Simulation summary

| Formula | Space group | System | Method | Remark | Result |
|---|---|---|---|---|---|
| (001) SrMgMo4O14 surface | P-1, #2 | - | r²SCAN | - | γ_surf 0.17 J/m² |
| Mg2VO3 | P-3m1, #164 | - | HSE | - | computed band gap 3.22 eV |
| V6IrSi | Pm-3, #200 | - | r²SCAN | - | density ρ 8.31 g cm⁻³; energy above the lowest-energy combination of other phases 19 meV per atom; E_coh 5.49 eV atom⁻¹; DOS at E_F 1.04 per eV per atom |
| PdAg | P63/mmc, #194 | - | r²SCAN | - | density ρ 11.14 g cm⁻³; energy above the lowest-energy combination of other phases 7 meV per atom; E_coh 3.55 eV atom⁻¹; DOS at E_F 0.49 per eV per atom |
| (100) NbNi surface | Fd-3m, #227 | spin-unpolarized | r²SCAN | - | workfunction 4.47 eV |
| Sr2Pr2As3Br | R-3m, #166 | - | r²SCAN+rVV10 | 4f moments left out | magnetization M 0.00 μB per atom |
| BaHfN2 | P4/nmm, #129 | - | HSE | - | HSE06 lattice thermal conductivity in the a direction at room temperature from the phonon BTE 7.16 W/mK; lattice thermal conductivity along the b axis at room temperature from the Boltzmann transport equation with HSE06 7.16 W/mK; HSE06 lattice thermal conductivity κ_lat in the c direction at room temperature from the phonon Boltzmann equation 3.83 W/mK; thermal-conductivity-weighted median phonon mean free path at room temperature from HSE06 BTE calculations 12.3 nm; average isotopically pure lattice thermal conductivity at room temperature (BTE, HSE06) 6.07 W/mK; 4-phonon scattering normalised by total scattering for heat-transporting modes at room temperature (phonon Boltzmann equation, HSE06 hybrid DFT) 12.5 % |
| MnGeO4 | Pmn21 | temperature: 300, grain: 20 | Boltzmann equation in r²SCAN | without scattering by spins | directionally averaged lattice thermal conductivity κ_L at room temperature from the r2SCAN phonon BTE 39.49 W/mK; minimum over directions of the lattice thermal conductivity κ_l at room temperature from r2SCAN Boltzmann transport 28.60 W/mK; anisotropy factor κ_lat(max)/κ_lat(min) at room temperature from the BTE with the r2SCAN meta-GGA 2.01; r2SCAN orientationally averaged lattice thermal conductivity κ_lat for 20 nm grains at room temperature 10.9 W/mK |